At the r²SCAN+rVV10 level, Sn(NMe2)4 adsorbed on Si(100)-(2×1), with one NH2 and one H on each dimer, and every NH2 on the same side of the row (coverage 0.85 per nm², intact) shows a net Bader charge of the adsorbate of -0.02 e and a vacuum level shift upon adsorption of -0.02 eV. At the HSE06 on r²SCAN geometries level, a Ga atom (with a share of the trapped electrons; neighbours O at 1.86, 1.87 and 2.00 Å; nearest metal In at 2.68 Å; 2.76 Å from the defect) at interstitial H (charge -1; as a hydroxyl; nearest metals Zn at 2.6 Å, In at 2.8 Å, Ga at 2.8 Å, In at 2.8 Å and Zn at 2.9 Å) in amorphous In-Ga-Zn oxide (In:Ga:Zn = 3:1:2) (remark: such values missed their lab check; a learned potential made the glass; it may ionize in a larger cell; metals trap two of the electrons, and in HSE06 such forms are almost never as stable as charge +1; the sign means little, as η is near 1) shows a ⁷¹Ga quadrupolar coupling constant C_Q of -21.8 MHz and a quadrupolar asymmetry of 0.98. According to PBE0-D3(BJ)//ωB97X-D3(BJ), the reactant complex of the gas-phase abstraction Cu(P(CH3)3)Cp + OH → Cu(P(CH2)(CH3)2)Cp + H2O (doublet) (remark: not checked against measurements) has an enthalpy relative to the separated reactants at 298 K of -168.7 kJ/mol. According to r²SCAN+rVV10//rev-vdW-DF2, the dissociation of adsorbed MoOCl4 into adsorbed MoCl4 and O on Zn-precovered Mo(110) (14.3 Zn atoms per nm²) (1.12 nm² cell) (remark: the same calculation in rev-vdW-DF2 missed its lab check on clean surfaces' barriers; only an estimate, as no saddle converged; it binds differently on the clean surface) has a coverage-induced shift of the transition-state energy from its clean-surface value, both relative to the gas phase of 4.68 eV. At the binary-encounter-Bethe (BEB) theory on G0W0 levels//ωB97X-D3(BJ) level, gaseous GaEtCl2 (name: dichloro(ethyl)gallium) (remark: not checked against measurements) shows a total cross section for ionization by electron impact at 100 eV of 14.8 Å², a total cross section for ionization by electron impact at 200 eV of 11.8 Å², a total cross section for ionization by electron impact at 500 eV of 7.10 Å² and a total cross section for ionization by electron impact at 1000 eV of 4.39 Å². At the HSE06 ΔSCF on r²SCAN+rVV10 geometries level, a surface O atom (bonded to 3 La, and to Al of the adsorbate; 0.3 Å below the adsorbate-free surface's top heavy atom) beside the adsorbed product of the step O-H* + AlCl3 → O-AlCl2* + HCl on hydroxylated hexagonal La2O3(0001), with 10.0 OH per nm² (coverage 0.83 per nm²) (remark: its lab check passed, but had no case like this; one of several forms of this termination; the surface is metastable, as it has a lower form; the substrate's O line converged slowly; the product may have lower forms; a little less sure, as it converged slowly) shows an O 1s core-level shift with respect to the substrate line of 0.84 eV. At the DFT (r2SCAN) level, the Be_Ga-Cd_Ga associate in wurtzite gallium nitride (P6_3mc, No. 186) (in its lowest form at each charge) (remark: not checked against measurements) shows a relaxation volume ΔV_rel of the -1 charge state, Fermi energy at the valence band edge of 1.1 Å3, a relaxation volume at charge -1, Fermi level at the bottom of the conduction band of -4.6 Å3, a linear strain dependence of the formation energy under in-plane biaxial tension on (001), defect charge -1, Fermi level pinned at the valence band edge of 28 meV/%, a strain sensitivity of the defect formation energy under [100] uniaxial tensile stress, signed minimum over orientations (q = -1, Fermi level at VBM) of -12 meV/% and a strain coefficient of the formation energy (tension positive) for uniaxial loading along [100] with free lateral relaxation, most positive over orientations, charge -1, Fermi level at E_V of 21 meV/%. According to r²SCAN+rVV10, an O atom (in F4HO2W; bonded to O and W) of the adsorbed product of the step O-WF5* + H2O2 → O-WF4(OOH)* + HF (earlier: WF6 binds at O-H and loses F as HF) on hydroxylated α-cristobalite SiO2(101) (single silanols, 4.9 OH/nm²) (coverage 0.61 per nm²) (remark: the product may have lower forms) has a r(O-O) of 1.39 Å, a bond length d(O-W) of 1.86 Å and a Δz above the uppermost heavy atom of the adsorbate-free surface of 1.4 Å. According to HSE06 on r²SCAN geometries, an O atom (bonded to 2 In and 2 Zn; 2.81 Å from the defect) at two interstitial H from a split H2 (charge 0; as one H on metal and a hydroxyl; the metals nearest to either H are Zn at 1.7 Å, In at 2.1 Å, In at 2.6 Å, In at 2.8 Å and In at 2.9 Å) in amorphous indium zinc oxide with an atomic In:Zn ratio of 2:1 (remark: such values missed their lab check; a learned potential made the glass) has an oxygen-17 quadrupolar coupling C_Q of 2.82 MHz. At the hybrid DFT (HSE06) level, an Au_Si center in 4H-silicon carbide (P6_3mc, No. 186) (4H polytype, charge +1, spin 1, on the hexagonal site of Si, about Cs symmetry, nucleus: C with 3 Si at 1.86 Å and 1 Au at 2.14 Å, with the most spin) (remark: the ground state is unsure) shows a ¹³C isotropic hyperfine parameter a_iso of 22.3 MHz, a dipolar ¹³C hyperfine coupling constant T (A∥ = a_iso + 2T) of 17.3 MHz, a Voronoi spin population of the atom of 0.391 electrons, a spin-up minus spin-down s occupation in the atom's PAW sphere of 0.013 electrons and a l = 1 component of the spin population in the atom's PAW sphere of 0.206 electrons. According to r²SCAN+rVV10, a bilayer of GaSe-type GaInS2 (S-Ga-In-S from the bottom) on PtSe2 sliding from AbC AbbA to AbC BccB stacking (sites lettered from the bottom, anions in capitals, strained to a common lattice) (remark: not checked against measurements; the shear stress is rough) has a peak interlayer shear stress (out of AbC AbbA stacking) of 378 MPa. According to r²SCAN ΔSCF on r²SCAN+rVV10 geometries, a C atom (bonded to 2 C and N; one of 2 alike) of intact adsorbed benzotriazole on clean NiSi(010) slab (Miller indices referred to the Pnma cell with b shortest) (coverage 0.89 per nm²) (remark: not checked against measurements; the thin slab distorts; the surface is metastable, as it has a lower form) has a core-level C 1s binding-energy shift (relative to C bonded to N and 2 C in gaseous benzotriazole, a mean over 2 such atoms, after adding the adsorbate-free surface's work function) of -1.23 eV, an initial-state part of the C 1s shift (relative to C bonded to N and 2 C in gaseous benzotriazole, a mean over 2 such atoms, after adding the adsorbate-free surface's work function) of 0.96 eV and a final-state (screening) part of the C 1s shift (relative to C bonded to N and 2 C in gaseous benzotriazole, a mean over 2 such atoms, after adding the adsorbate-free surface's work function) of -2.19 eV. At the detailed balance with unit sticking on RPBE//rev-vdW-DF2 level, AlH2I on η2-CuAl(001) with mixed Al/Cu termination (cell axes ordered b < c < a) (remark: the same calculation in rev-vdW-DF2 missed its lab check on binding energies) shows a log10 of the thermal desorption rate constant k_des in s⁻¹ at 200 °C of 0.3, a log10 of the thermal desorption rate constant k_des in s⁻¹ at 300 °C of 3.2 and a log10 of the thermal desorption rate constant k_des in s⁻¹ at 400 °C of 5.2. At the r²SCAN+rVV10 level, a wurtzite-phase AlN(0001) film with top and bottom RuAl(110) electrodes shorted together (8 cation planes thick, CsCl-type RuAl strained to fit the film, abrupt single-domain model, polarized from bottom to top, with one N vacancy in the outermost layer at the bottom interface, one per 83 Å², neutral cell, planes counted from the interface that the polarization points away from) (remark: not checked against measurements; the electrode is strained by up to 6.2%; an electrode reconstructed) shows a band shift due to the defect at cation plane 7, relative to E_F of 0.07 eV and a band shift due to the defect at cation plane 8, relative to E_F of 0.03 eV. At the DFT (r2SCAN) level, P42/nmc Hf0.5Zr0.5O2 containing 6.25 cation% Al, 6.25 cation% Gd and compensating vacancies on 3.12% of O sites (stress-free, one quasi-random Hf14Zr14Al2Gd2O62 cell) (remark: the same calculation in r2SCAN+rVV10 missed its lab check; the tetragonal cell is distorted, and is tetragonal only on average) shows an energy difference from the polar Pca2_1 phase, E − E(Pca2_1) of -55.2 meV per formula unit. According to harmonic transition-state theory on r²SCAN+rVV10//rev-vdW-DF2, the dissociation of adsorbed RuCl3 into adsorbed RuCl2 and Cl on the Al/Ru-terminated RuAl(110) surface (remark: the same calculation in rev-vdW-DF2 missed its lab check on barriers; the slab's lower magnetic state isn't used) has a lg(k_fwd/s⁻¹) at 200 °C of 10.9, a lg(k_fwd/s⁻¹) at 300 °C of 11.2, a lg(k_fwd/s⁻¹) at 400 °C of 11.4 and a log10(k_rev/s⁻¹) at 300 °C, per site at unit coverages of 7.2. At the DFT (PBEsol) level, rhodium aluminide (Pm-3m, No. 221) (in tension along [100], other stresses relaxed) (remark: past the first instability in r2SCAN) shows a true stress at 42.5% tensile strain of 39.8 GPa, a true stress at 45% tensile strain of 41.3 GPa, a true stress at 47.5% tensile strain of 42.5 GPa, a true stress at 50% tensile strain of 43.3 GPa, a true stress at 52.5% tensile strain of 43.7 GPa and a true stress at 55% tensile strain of 43.9 GPa. At the hybrid DFT (HSE06) level, Cu on Zn's site next to Na on Zn's site in wurtzite ZnO (P63mc) (charge -1, spin 1/2, about Cs symmetry, nucleus: Zn with 4 O at 1.92 to 1.98 Å, 3.2 Å from the atom with the most spin, mean of 2 alike) shows an eQV_zz/h (⁶⁷Zn) of -9.31 MHz, a η_EFG of 0.34, a Voronoi spin population of the atom of 0.001 electrons, a spin-up minus spin-down s occupation in the atom's PAW sphere of -0.001 electrons and a d contribution to the site's PAW-sphere spin magnetisation of 0.002 electrons. At the HISS level, Cl on O's site in amorphous In-Zn oxide (In:Zn = 1:2) (mean over sites) (remark: a learned potential made the glass; not checked against measurements; a lower hop is often missed; one hop doesn't show how mobile it is) shows a minimum Cl jump barrier, charge state +1 of 1.96 eV. According to DFT (r2SCAN), a Zn atom (neighbours O at 1.98, 1.98 and 2.00 Å; H at 1.69 Å; nearest metal Zn at 2.92 Å; 1.69 Å from the defect) at an O vacancy holding two H (charge +2; as one H on metal and a hydroxyl; the missing O was bonded to 2 In and 2 Zn; nearest metals Zn at 1.9 Å, Zn at 1.9 Å, In at 2.6 Å, In at 2.9 Å and Zn at 3.3 Å) in amorphous indium zinc oxide with an atomic In:Zn ratio of 1:5 (remark: such values missed their lab check; a learned potential made the glass) has a ⁶⁷Zn NMR quadrupolar coupling parameter C_Q of 6.3 MHz and a quadrupolar asymmetry of 0.28. At the PBEsol on HSE06 geometries level, the C_Al-F_O associate in alpha-alumina (charge +1, spin 1/2, about C1 symmetry, nucleus: Al with 5 O at 1.83 to 2.13 Å and 1 F at 1.85 Å, 3.17 Å from the atom with the most spin) shows a ²⁷Al quadrupolar coupling constant of -6.58 MHz and a Voronoi spin population of the atom of 0.009 electrons. According to r²SCAN+rVV10, ZrO2 in the antipolar orthorhombic phase, space group Pbca (No. 61) (clamped to the polar phase's (011) plane at -2% biaxial strain, in its own lowest orientation) has a mean atomic charge of Zr from Bader analysis of 2.69 e and a mean atomic charge of O from Bader analysis of -1.34 e. At the r²SCAN ΔSCF on r²SCAN+rVV10 geometries level, a surface C atom (bonded to H and 3 C; 0.1 Å above the adsorbate-free surface's top heavy atom) beside reacted acetic acid (split into C2H3O2 (on C) and H (on C)) on bare diamond(100), with symmetric dimers (2×1) (coverage 0.99 per nm²) (remark: other products may be lower) shows a BE(C 1s) relative to E_vac of the surface prior to adsorption (single-line experimental calibration) of 290.25 eV, a C 1s core-level shift with respect to the substrate line of -0.71 eV, an initial-state contribution to the C 1s core-level shift relative to the substrate peak of -0.97 eV and a core-hole screening contribution to the C 1s BE shift relative to the substrate signal of 0.26 eV. According to binary-encounter-Bethe (BEB) theory on Hartree-Fock orbitals with an ωB97M-V threshold, gaseous ZnHI (name: hydridoiodozinc) (remark: this method missed its lab check) has a peak total electron-impact ionisation cross-section of 8.71 Å². At the ωB97M-V//ωB97X-D3(BJ) level, the gas-phase ion-pair formation e⁻ + BMe2(dmae) → BMe2⁺ + dmae⁻ + e⁻ (dmae: 2-dimethylaminoethoxo) (remark: not checked against measurements) shows a 0 K thermochemical threshold energy of 10.11 eV. At the BEEF-vdW on rev-vdW-DF2 geometries level, an ordered monolayer of the amine C12H27N (R-NH2 → RNH2*, R = dodecyl) on bare Pd(111) surface (5.09 molecules per nm², 1 per cell) (remark: not checked against measurements; r2SCAN+rVV10's magnetism here may be an artefact) shows an average reaction energy per adsorbate (uncoated surface and gas as reference, negative = favourable) of -0.98 eV and a bare-surface work function Φ_0 of 5.48 eV. At the PBEsol at r²SCAN's lattice level, the Si_Ga-Zn_Ga associate in beta-gallium oxide (charge +1, at a 4-fold site of Ga, C1 symmetry) shows an average Si–O bond length over 4 bonds to the defect Si of 1.660 Å. According to hybrid DFT (HSE06), the S_N-Vac_N associate in wurtzite aluminum nitride (P6_3mc, No. 186) (charge +1, spin 1/2, about C1 symmetry, nucleus: Al with 3 N at 1.88 to 1.90 Å, 2.67 Å from the atom with the most spin) (remark: the isotropic part lacks core polarization) has an isotropic component of the aluminum-27 hyperfine interaction of 119 MHz and a ²⁷Al anisotropic hyperfine constant b (A∥ = a + 2b) of 15.0 MHz. According to rev-vdW-DF2, CH3CHOH adsorbed on the (111) surface of Rh precovered with 2.5 Me-amd per nm² (1.57 nm² cell, Me-amd: N,N'-dimethylacetamidinate) has a minimum adsorbate–surface C–Rh distance of 2.08 Å, a minimum adsorbate–surface O–Rh distance of 2.25 Å, a longest carbon-hydrogen bond length in the adsorbate of 1.11 Å, a d(C–C) in the adsorbate of 1.51 Å, a d_C–O of the adsorbed species of 1.46 Å and a d_O–H of the adsorbed species of 0.99 Å. At the DFT-LDA level, wz-ZnO with Ge and compensating vacancies on 2.08% and 2.08% of the cation lattice sites, respectively (stress-free, one quasi-random Zn46GeO48 cell) (remark: not checked against measurements) shows a clamped static relative permittivity perpendicular to the c axis of 9.59 and an ε_∥(0) for E ∥ c at fixed strain of 10.53. According to RPBE at r²SCAN's lattice, the Ga_As-Si_As associate in zinc-blende gallium arsenide (charge -1, Cs symmetry, local vibrational mode: the 2nd highest of 3) (remark: the structure may be metastable in r2SCAN) has a harmonic frequency calculated in the 64-atom host supercell with one k-point of 375 cm-1. According to DFT (r2SCAN), an O atom (bonded to 2 Ga and 1 Zn; 3.68 Å from the defect) at an O vacancy (charge +2; the missing O was bonded to 2 Ga and 1 Zn; nearest metals Ga at 1.9 Å, Zn at 2.0 Å, Ga at 2.7 Å, Ga at 3.3 Å and Zn at 3.4 Å) in amorphous gallium zinc oxide with an atomic Ga:Zn ratio of 1:1 (remark: not checked against measurements; a learned potential made the glass; without the cell's charged background, about 0.2 eV higher per unit of positive charge; with the core hole its sign may differ) has an O 1s binding energy shift in the initial-state approximation, relative to the O mean in the pristine film of -0.22 eV and an initial-state contribution to the O 1s binding energy shift, referenced to the same atom with no defect present of -0.29 eV.